formula; space group; functional; cell volume per atom [Å^3/atom]
orthorhombic SrCa3O4; No. 65; PBEsol; 14